crystal & symmetry & case & method & result \\
\hline
CdZnSSe & P3m1 & at 6 GPa & PBEsol & ΔV/V -7.972 % \\
Gd2IrGa3 & P63/mmc & - & PBE+U & calculated gap between occupied and unoccupied bands at the sampled k-points (may overestimate the band gap, reported as 0 below 0.1 eV) 0.00 eV \\